First-principles data

A Fe<sub>Si</sub> center in 4H-silicon carbide (at the 2b Wyckoff position with 4 C nearest neighbours, average distance 1.89 Å) was studied in r²SCAN with HSE06 band edges (remark: this method missed its lab check on levels), where its no-phonon line energy for electron trapping by the defect in charge state +1 equals 2.23 eV, its reorganisation energy λ for electron capture by a centre of charge +1 equals 0.23 eV, its mean phonon energy E<sub>ph</sub> for capture of an electron by the +1 charge state equals 84 meV, its lower limit of the Huang-Rhys parameter for electron capture at q = +1 equals 2.8, its classical barrier for nonradiative electron capture in the +1 charge state equals 4.30 eV and its PL FWHM (300 K, electron capture, initial charge +1) equals 0.34 eV.